formula  case  functional  remark  result
O atom elimination from GeO₂ upon gas-phase electron capture to leave the GeO⁻ anion  -  r2SCAN-D4//ωB97X-D3(BJ)  not checked against measurements  thermochemical threshold at 0 K 2.76 eV
low quartz (silicon dioxide)  Cr(Si) defect, global-minimum configuration found for each charge state  hybrid DFT (HSE06)  not checked against measurements  ε(+/0) − Ev 1.54 eV; pressure coefficient of the (+1/0) charge transition level with respect to the valence band edge 41 meV/GPa; ∂(E_CBM − ε(+1/0))/∂P 64 meV/GPa